First-principles data

hexagonal La3Y2Sn3 (P63/mcm, hexagonal), neutral Y_i defect, 32 atoms per supercell
functional: r²SCAN+rVV10+SOC
density of states within about 0.4 eV of the Fermi level: 0.867 states/eV per atom

tetragonal Zr2InAl (I4/mmm, tetragonal), (100) facet, 6.5 Å thick layer
functional: DFT (r2SCAN)
mean distance to the nearest neighbour: 3.022 Å
distance between the film's outermost nuclei: 4.638 Å
shortest distance between two atoms: 2.982 Å

B3 beryllium selenide, Fe_Be defect, 1 out of 27
functional: DFT-PBEsol
substitution energy: 2.27 eV

trigonal YSc3C2S2 (P3m1, trigonal)
functional: TASK
calculated widest gap near the Fermi level: 0.469 eV
calculated gap between filled and empty levels: 0.469 eV

tetragonal MoNi2Cu (P4/mmm, tetragonal)
functional: DFT-PBEsol
calculated band gap: 0.00 eV

orthorhombic Ba2HgAsP (Cmc21, orthorhombic)
functional: M06-SX
remark: doubtful: it includes the strain energy of another functional's geometry
energy of mixing from Ba2HgAs2 and Ba2HgP2 in the Cmc21 structure: -4.016 meV/atom

rhombohedral Pt3PdS8 (R-3m, rhombohedral)
functional: PET-MAD-S 1.6+D3(BJ) (machine-learned potential)
shear modulus (Hill average): 27.26 GPa
Young's modulus (Hill average): 70.89 GPa
elastic constant C11: 145.3 GPa
elastic constant C12: 56.01 GPa
elastic constant C13: 23.47 GPa
elastic constant C33: 75.98 GPa

triclinic Ti5O9 (P-1, triclinic), Mg_Ti defect (site 1 of 6), 1 out of 10
functional: DFT-PBEsol
density of states within about 0.4 eV of the Fermi level: 0.486 states/eV per atom
spin polarisation near the Fermi level: 11.33 %
net spin moment of the cell: 0.832 μB
largest spin moment on one atom: 0.102 μB

MoN (P63/mmc), Hf substituting for Mo (site 1 of 2), 1 in 36
functional: r²SCAN+SOC
density of states within about 0.4 eV of the Fermi level: 0.383 states/eV per atom

orthorhombic VMo2TaS8 (Pmm2, orthorhombic)
functional: rVV10
density of states within about 0.4 eV of the Fermi level: 0.549 states/eV per atom

cubic ZrRhZnIn (F-43m, cubic), W_Zr defect, 1 out of 8
functional: DFT (r2SCAN)
lattice constant a: 6.493 Å
mean distance from the doped site to its 8 nearest neighbours: 2.651 Å
change in volume per atom: -0.668 %

monoclinic La3Al4Ge2 (C2/m, monoclinic), (010) facet, 4.3 Å thick layer
functional: HISS+SOC
remark: doubtful: it includes the strain energy of another functional's geometry
surface energy: 1.22 J/m²